Task: estimate the HSE06-D3(BJ) on r²SCAN+rVV10 geometries result for AbA Ba-stacked BP on MoSSe, with the MoSSe atomic planes Se, Mo, S from the bottom up (stacking notation starts at the bottom, capitals mark anions, common in-plane lattice imposed on the layers) (remark: not checked against measurements).
Answer: potential step ΔV (upper minus lower vacuum) -694.2 mV

Q: What does rev-vdW-DF2 give for a bilayer of GaSe-type In2SeTe (Se-In-In-Te from the bottom) midway between AbbA BaaB and AbbA CbbC stacking (stacking sequence read from the bottom up, capital letters denote anions) (remark: not checked against measurements)?
A: The potential step ΔV (upper minus lower vacuum) is 523.2 mV.

Task: estimate the optB86b-vdW result for a bilayer of SnSSe (Se-Sn-S from the bottom) on PtSe2 in AbC CbA stacking (sites lettered from the bottom, anions in capitals, strained to a common lattice) (remark: not checked against measurements).
Answer: potential step ΔV (upper minus lower vacuum) -297.3 mV

Task: estimate the rev-vdW-DF2 result for a bilayer of GaSe-type Ga2SeTe (Te-Ga-Ga-Se from the bottom) on SnSe2 in AbC CbbC stacking (sites lettered from the bottom, anions in capitals, strained to a common lattice) (remark: not checked against measurements; rough, as the gap is nearly or fully closed).
Answer: potential step ΔV (upper minus lower vacuum) 140.6 mV

Task: estimate the rev-vdW-DF2 result for a bilayer of GaSe-type GaInTe2 (Te-Ga-In-Te from the bottom) in AbbA CaaC stacking (sites lettered from the bottom, anions in capitals) (remark: not checked against measurements).
Answer: potential step ΔV (upper minus lower vacuum) -132.4 mV, wavenumber of the rigid-layer shear mode 12.0 cm⁻¹ and ω_LBM (rigid layers) 20.6 cm⁻¹

Q: What does rev-vdW-DF2 give for a bilayer of GaSe-type Ga2SeTe (Se-Ga-Ga-Te from the bottom) midway between AbbA BccB and AbbA CaaC stacking (stacking sequence read from the bottom up, capital letters denote anions) (remark: not checked against measurements)?
A: The potential step ΔV (upper minus lower vacuum) is 675.6 mV.

Task: estimate the HSE06-D3(BJ) on r²SCAN+rVV10 geometries result for a 4-layer stack of MoSi2N4 in AbBcBbA CaAbAaC AbBcBbA BcCaCcB stacking (stacking sequence read from the bottom up, capital letters denote anions) (remark: not checked against measurements).
Answer: potential step ΔV (upper minus lower vacuum) 127.9 mV and out-of-plane 2D polarization (positive upward) 1.132 pC/m

Task: estimate the HSE06-D3(BJ) on r²SCAN+rVV10 geometries result for a bilayer of GaSe-type Ga2SSe (Se-Ga-Ga-S from the bottom) on SnS2 midway between AbC AbbA and AbC BccB stacking (stacking notation starts at the bottom, capitals mark anions, common in-plane lattice imposed on the layers) (remark: not checked against measurements).
Answer: potential step ΔV (upper minus lower vacuum) -191.2 mV